| Compound | Symmetry | measured | Method | Remark | Result |
|---|---|---|---|---|---|
| La6P2TeS3 | C2/m, monoclinic | - | r²SCAN+rVV10 | metallic, and in good metals electrons carry most of the heat | K/μ 1.81; longitudinal elastic wave velocity (v_l) 4.89 km/s; speed of sound (transverse waves) 2.76 km/s; average sound velocity 3.07 km/s; θ_Debye 303 K; amorphous limit of the lattice thermal conductivity 0.64 W/mK |
| ZnCu2GeTe3S | Cm, monoclinic | - | r²SCAN+rVV10 | - | wavelength of the dip in reflectivity 610 nm; R at the reflectance dip 29 % |
| U-Os-Zn compound U2Os2Zn | Immm, orthorhombic | - | DFT (r2SCAN) | - | average net Bader charge per U atom 1.15 e; average net Bader charge per Os atom -1.17 e; average net Bader charge per Zn atom 0.04 e |
| barium tin oxide BaSn2O3 | Pnna, orthorhombic | - | hybrid DFT (HSE06) | - | computed minimum direct band gap 1.86 eV; computed SOC-corrected band gap 1.47 eV; computed smallest same-k valence-to-conduction gap with SOC 1.86 eV |
| V-Ni-Rh-Ga compound VNiRhGa | I-4m2, tetragonal | - | DFT (r2SCAN) | - | wavelength of the dip in reflectivity 740 nm; R at the reflectance dip 51 % |
| sodium indium plutonium bromide NaIn2PuBr6 | R3, rhombohedral | - | r²SCAN+U | - | local magnetic moment on Pu 4.80 μ_B |
| ScNbSb | I4/mmm | - | DFT (r2SCAN) | - | maximum ρλ over the transport axes 18.4 ×10⁻¹⁶ Ω m² |
| Sr-Cu-Sn compound SrCuSn3 | Cmcm, orthorhombic | - | DFT (r2SCAN) | - | maximum ρλ over the transport axes 71.0 ×10⁻¹⁶ Ω m² |
| NiBiSbO6 | P42nm, tetragonal | - | r²SCAN+U | - | maximum spin moment within an atomic sphere 1.71 μ_B; total energy of the lowest non-AM ordering minus that of the lowest AM ordering -9.7 meV per magnetic atom |
| HfFeIn5 | P4/mmm | - | DFT (r2SCAN) | - | DOS at E_F 0.41 per eV per atom |
| Ba-Ca-Rh compound BaCa3Rh | Imm2, orthorhombic | - | DFT (r2SCAN) | - | average net Bader charge per Ba atom 0.77 e; average net Bader charge per Ca atom 0.76 e; average net Bader charge per Rh atom -3.05 e |
| C6H16Br2GeP2 | C2/c, monoclinic | - | r²SCAN+rVV10 | - | EFG tensor eigenvalue V_zz for Ge -14.4 ×10²¹ V/m²; Ge-site field-gradient asymmetry parameter 0.99; Ge quadrupolar coupling constant C_Q (absolute value) 68.5 MHz; max. NQR freq. (Ge) 10.4 MHz; EFG tensor eigenvalue V_zz for P -3.64 ×10²¹ V/m²; P-site field-gradient asymmetry parameter 0.16 |
| Ca-Cu-Al compound Ca2Cu3Al5 | Ibam, orthorhombic | - | DFT (r2SCAN) | - | copper 3d occupation number per atom 9.7; occupied Cu 3d band centre relative to E_F -3.50 eV; aluminum 3p occupation number per atom 2.6; occupied Al 3p band centre relative to E_F -2.73 eV |
| thallium indium gallium iodide Tl2InGaI4 | P2/m, monoclinic | - | r²SCAN+rVV10 | - | formation energy relative to the convex hull 76 meV per atom; cohesive energy (E_coh) 2.55 eV/atom; calculated density 5.74 g/cc; heat of formation with spin-orbit effects included -0.479 eV/atom |
| yttrium protactinium oxide Y6PaO12 | R-3, rhombohedral | - | DFT (r2SCAN) | - | shortest Pa–O distance 2.17 Å; shortest Y–O distance 2.23 Å |
| palladium boride Pd6B | Fddd, orthorhombic | - | DFT (r2SCAN) | - | unscreened Drude plasma frequency ħω_p 5.32 eV; smallest principal Drude plasma energy ħω_p 5.25 eV; LSPR quality factor −ε′/ε″ (λ = 633 nm) 0.48; percentage of solar radiation absorbed by an opaque slab 34 %; T_lum (film thickness 10 nm) 26 %; mean imaginary dielectric constant ε₂ due to interband transitions at wavelengths of 800 to 2500 nm 35 |
| In2Ni3S2 shandite | - | - | DFT (r2SCAN) | - | E_form -0.49 eV/atom |
| cerium nickel boride CeNi4B | P6/mmm, hexagonal | - | DFT (r2SCAN) | - | average net Bader charge per Ce atom 1.43 e; average net Bader charge per Ni atom -0.27 e; average net Bader charge per B atom -0.34 e |
| Zr-Ni-In compound ZrNiIn5 | P4/mmm, tetragonal | - | DFT (r2SCAN) | - | average net Bader charge per Zr atom 1.20 e; average net Bader charge per Ni atom -0.48 e; average net Bader charge per In atom -0.14 e |
| Mg-Ta-Co compound MgTa2Co2 | P4/mbm, tetragonal | - | DFT (r2SCAN) | - | volume-specific absorption cross-section σ_abs/V of a small sphere in H₂O (400–700 nm) 10 μm²/μm³; volume-specific absorption cross-section σ_abs/V of a small sphere in H₂O (700–1350 nm) 4.1 μm²/μm³ |
| Cr2OCl2 | Fddd | - | r²SCAN+U shifted to the HSE06 gap | - | index of refraction along a at a wavelength of 589 nm 1.96; refractive index n_b at 589 nm 1.95; refractive index along the c axis at 589 nm 1.98 |
| magnesium indium chromium oxide MgInCrO4 | P4122, tetragonal | - | r²SCAN+U | - | formation energy relative to the convex hull 42 meV per atom; calculated density 5.25 g/cc |
| double perovskite NbHoSr2O6 | - | - | DFT (r2SCAN) | - | holmium 5d occupation number per atom 1.3; band center ε_5d − E_VBM of occupied Ho states -2.17 eV; niobium 4d occupation number per atom 2.5; band center ε_4d − E_VBM of occupied Nb states -3.11 eV; oxygen 2p occupation number per atom 5.0; band center ε_2p − E_VBM of occupied O states -1.51 eV |
| Sc-Pd-Ag compound Sc5Pd6Ag | Immm, orthorhombic | - | DFT (r2SCAN) | - | mean atomic volume 17.5 Å3/atom |
| Sr3Ni3Si7 | Amm2 | - | DFT (r2SCAN) | - | Re(ε) at 633 nm -0.84; imaginary relative permittivity (2nk) at 633 nm 12 |
| gold tin antimonide Au4SnSb3 | Pm-3m, cubic | - | DFT (r2SCAN) | - | average net Bader charge per Au atom -0.61 e; average net Bader charge per Sn atom 0.79 e; average net Bader charge per Sb atom 0.55 e |
| NbWFe4 | P-3m1 | - | DFT (r2SCAN) | - | net magnetic moment μ 1.61 Bohr magnetons per atom |
| thallium copper sulfide TlCu4S3 | P4/mmm, tetragonal | - | DFT (r2SCAN) | metallic, and in good metals electrons carry most of the heat | K/μ 3.10; longitudinal elastic wave velocity (v_l) 3.48 km/s; speed of sound (transverse waves) 1.65 km/s; average sound velocity 1.86 km/s; θ_Debye 213 K; amorphous limit of the lattice thermal conductivity 0.56 W/mK |
| aluminum nitride | P42/mnm, tetragonal | AlN (4-coordinated, P63mc): bulk modulus = 194 GPa; AlN (wurtzite, P63mc): pressure slope of the gap = 49 meV/GPa | DFT (r2SCAN) | - | hydrostatic pressure coefficient of the energy gap 34.9 meV/GPa; computed volumetric deformation potential of the energy gap -6.87 eV; computed direct-gap volume deformation potential a_V -6.89 eV; modulus of hydrostatic compression 197 GPa |
| Ti4PdAu | P4/mmm | - | DFT (r2SCAN) | - | reflectance (λ = 450 nm) 56 %; reflectance (λ = 550 nm) 60 %; reflectance (λ = 633 nm) 61 %; reflectance (λ = 650 nm) 61 % |
| Mg-Zn-In compound Mg4Zn2In5 | P2/m, monoclinic | - | DFT (r2SCAN) | - | reflectance (λ = 450 nm) 81 %; reflectance (λ = 550 nm) 85 %; reflectance (λ = 633 nm) 87 %; reflectance (λ = 650 nm) 88 % |
| AmCePo6 | Amm2, orthorhombic | - | r²SCAN+rVV10 | - | plasma energy ħω_p 4.68 eV; RMS Fermi velocity 6.97 ×10⁵ m/s; ρ_0λ product 22.0 ×10⁻¹⁶ Ω m²; lowest Drude plasma frequency 0.62 eV; maximum plasma frequency 5.72 eV; best-axis ρλ 14.8 ×10⁻¹⁶ Ω m² |